Calculated properties

formula	case	theory	remark	result
a free-standing (100) film of 6 cation layers cut from antipolar orthorhombic (Pbca) ZrO2	indexed on a 10.1 × 5.3 × 5.1 Å cell, with 2 × (O replaced by 2 F) on each face per 27 Å² cell	HSE06 on r2SCAN+rVV10 geometries	not checked against measurements; the k-mesh can miss a band edge	electron affinity (from the bulk band edge, mean of both faces) 3.37 eV
a free-standing (001) film of 6 cation layers cut from tetragonal (P42/nmc) HfO2	indexed on a 3.6 × 3.6 × 5.2 Å cell, with 2 HF taken up on each face per 25 Å² cell	HSE06 on r2SCAN+rVV10 geometries	not checked against measurements; it may have no barrier to the lower form; sensitive to the arrangement of H; only metastable; the k-mesh can miss a band edge	electron affinity (from the bulk band edge, mean of both faces) 2.43 eV
a free-standing (001) film of 6 cation layers cut from polar orthorhombic (Pca21) Hf0.5Zr0.5O2	polar axis c, Hf and Zr in alternate planes, at +3% biaxial strain, with 1 × (OH⁻ added on the positive face and H⁺ added on the negative face) per 28 Å² cell	one-shot HSE06 on r2SCAN+rVV10 orbitals and geometries	not checked against measurements; sensitive to the arrangement of H; the k-mesh can miss a band edge	electron affinity (from the bulk band edge, polarization's positive face) 1.85 eV; electron affinity (from the bulk band edge, polarization's negative face) 1.14 eV